DFT results

HSE06, with r²SCAN's spin-orbit correction predicts that ordered In0.25Ga0.75Se (P6_3mc) has a computed photodiode E_g of 1.53 eV.